DFT results

We ran PBEsol on rescaled r2SCAN geometries on one He atom captured by the Si monovacancy in orthorhombic Ni2Si (dinickel silicide) (Pnma, No. 62) (He adjacent to 10 Ni) (remark: not checked against measurements) and found that its binding energy of interstitial helium to the vacancy excluding ZPE (positive for attraction) is 2.67 eV and its Eb(He–vacancy) for interstitial He (positive = bound, incl. r²SCAN ZPE) is 2.71 eV.
We ran PBEsol on rescaled r2SCAN geometries on He bound to a monovacancy in cubic Pt (platinum) (Fm-3m, No. 225) (He adjacent to 12 Pt) (remark: not checked against measurements; run without spin, though r2SCAN would give the crystal moments) and found that its binding energy of interstitial helium to the vacancy excluding ZPE (positive for attraction) is 3.89 eV and its Eb(He–vacancy) for interstitial He (positive = bound, incl. r²SCAN ZPE) is 3.91 eV.
We ran PBEsol on rescaled r2SCAN geometries on one He atom captured by the Al monovacancy in hexagonal Ti2AlC (P63/mmc, No. 194) (He adjacent to 3 Ti) (remark: not checked against measurements) and found that its binding energy of interstitial helium to the vacancy excluding ZPE (positive for attraction) is 1.80 eV and its Eb(He–vacancy) for interstitial He (positive = bound, incl. r²SCAN ZPE) is 1.82 eV.